DFT results

| compound | symmetry | case | method | remark | result |
|---|---|---|---|---|---|
| antipolar Pbca-HfO2 with 1.56% O-site vacancies that are not charge-compensated | - | Hf32O63 supercell in its lowest-energy orientation, clamped to the +2% biaxially strained (111) plane of the polar phase | r2SCAN+rVV10 | not checked against measurements | energy relative to the polar Pca21 film -9.5 meV per formula unit |
| 0.25 ML O(fcc)/Ir(111)-(2×2) | - | C atom (in C5H5; bonded to H and 2 C, and to Ir of the surface; one of 5 alike) of the adsorbed product of the step RuCp2 → Ru(C5H5)* + C5H5*, coverage = 0.98/nm2 | r2SCAN on r2SCAN+rVV10 geometries | the product may have lower forms | Bader charge of C (ground state) -0.11 e; Bader charge of C (with the core hole, counting its charge) -1.17 e; adsorbate's gain of Bader electrons with the core hole (which overstates the charge transfer) 0.89; range of the initial-state C 1s shifts over the like atoms (highest less lowest) 0.45 eV |
| the aqueous conversion of [Cu(C6H4NO2)(H2O)4]⁺ (octahedral, doublet, ligand bound by 1 carboxyl O and 1 ring N) to [Cu(C6H4NO2)(H2O)3]⁺ (square pyramidal, doublet, ligand bound by 1 carboxyl O and 1 ring N) | - | balanced by liquid water; ligand, in any protonation state: picolinate | ωB97M-V/SMD//B3LYP-D4 with no outer waters | not checked against measurements | standard Gibbs energy change at 25 °C -2.4 kJ/mol |
| a-SiO2 (1.4 free OH nm⁻²) | - | etch step (*O)3Si(OH) + HF(g) + HF(g) → (*O)2SiF(OH) + *OH + HF(g) (HF breaking the Si-O back bond, with a second HF as the proton's relay), Si site, reactant r(Si-O) = 1.62, 1.63, 1.65, 1.66 Å, rupture of the 1.66 Å bond, A_cell = 1.45 nm² | HSE06-D3(BJ)//r2SCAN+rVV10 | not checked against measurements; one patch of a glass that a learned potential made; one site of one small amorphous model; the surface is metastable, as it has a lower form | reaction energy (from the separated reactants to the separated products) -2.01 eV; reaction energy (from the separated reactants to the adsorbed products, before desorption) -2.47 eV; desorption energy of the gaseous product 0.46 eV |
| amorphous Ga-Zn oxide (Ga:Zn = 2:1) | - | O atom (bonded to 3 Ga; 2.88 Å from the defect) at an O vacancy holding two H (charge 0; as two H on metals; the missing O was bonded to 3 Ga; nearest metals Ga at 1.9 Å, Ga at 2.0 Å, Ga at 2.4 Å, Ga at 3.3 Å and Ga at 3.4 Å) | HSE06 on r2SCAN geometries | such values missed their lab check; a learned potential made the glass | quadrupole coupling C_Q of ¹⁷O 6.44 MHz |
| transition state 3 of the Si(GeH3)2(OH)-GeH3 + OH⁻ reaction in water (Si–Ge scission pathway, cluster model of SiGe) | - | 3 further explicit waters, etchant at 1 mol/L, associative path; at this point: H transfer | ωB97M-V/SMD//B3LYP-D4 | - | intrinsic atomic orbital charge on the central Si 1.13 e; intrinsic atomic orbital charge on the leaving Ge -0.11 e |
| gaseous Fe(CO)2(NO)2 | - | name: dicarbonyldinitrosyliron | ωB97M-V//ωB97X-D3(BJ) | spin-contaminated | change in the cation's energy on relaxing from the neutral's geometry -1.09 eV; change in the anion's energy on relaxing from the neutral's geometry -0.78 eV |
| splitting of chemisorbed SiF2I2 into adsorbed SiFI2 and a fluorine adatom on Si-terminated NbSi2(10-12) | - | - | optB88-vdW//rev-vdW-DF2 | not checked against measurements | reaction energy (each species adsorbed separately) -0.76 eV |
| a-HfO2, initial OH density 6.7 nm⁻², OH → Cl exchange 0.8 nm⁻² | - | reaction OH(surface) + HCl(g) → Cl(surface) + H2O(g), cell area 1.20 nm² | HSE06//r2SCAN+rVV10 | not checked against measurements; one patch of a glass that a learned potential made | mean reaction energy (from zero up to this coverage) -0.72 eV |
| shorted capacitor of polar (Pca21) Hf0.5Zr0.5O2 (001) on Ti-ended TiN(111) and under W(110) | - | 8 cation planes thick, ordered alloy, rock-salt TiN and bcc W strained to fit the film, abrupt single-domain model, polarization counted from cubic fluorite, polarized toward the top interface | TASK on r2SCAN+rVV10 geometries | the same calculation in HSE06 missed its lab check | electron barrier (interface that the polarization points away from) 1.38 eV; electron barrier (interface that the polarization points toward) 2.25 eV; hole barrier (interface that the polarization points away from) 3.98 eV; hole barrier (interface that the polarization points toward) 3.12 eV |
| PdP3 | Im-3 | DFT-r2SCAN optimised crystal structure | DFT (r2SCAN) | - | mean Fermi velocity 3.14 ×10⁵ m/s |
| NbC | Fm-3m | cleavage along the (211) plane, a cut that shares one atomic plane's atoms between the two sides, with C outermost on one side and Nb on the other | DFT (r2SCAN) | this cut was chosen for its relaxed work, and a flat one may break fewer bonds | density of broken bonds 32.5 per nm² |